Computed values

Within GFN1-xTB (tight binding), AlB3N4 (Pm) (+1% uniaxial strain parallel to [100]) (remark: doubtful) is found to have a hole conductivity effective mass (directional harmonic mean) of 1.337 m0.
Within PBE, zirconium titanate (C2/m) (remark: doubtful) is found to have a hole conductivity effective mass (directional harmonic mean) of 2.333 m0.
GaBP2 (P-6m2) was studied in rVV10 (remark: doubtful), where its hole conductivity effective mass (directional harmonic mean) equals 0.636 m0.
Within PBE+D3(BJ), InGa5Se4S2 (Cm) (+2.4% biaxial strain in the (100) plane) is found to have a hole conductivity effective mass (directional harmonic mean) of 0.231 m0, an E(ε) − E(0) of 4.065 meV atom⁻¹ and a mean in-plane stress (negative in compression) of 1.056 GPa.